{"compound": "ordered BaMg₁.₅Cd₀.₅As₂", "space_group": "C222", "system": "carriers: both", "method": "HSE06", "electron mass in HSE06, in the lightest direction [mₑ]": 0.32, "electron mass in HSE06, in the heaviest direction [mₑ]": 1.34, "assured density-of-states mass of the electrons in HSE06 [mₑ]": 0.65, "complexity factor of the electrons in HSE06": 1.9, "assured complexity factor of the electrons in HSE06": 1.9, "least vertical distance from the electrons' band to the next, near its edge, in HSE06 [eV]": 0.03}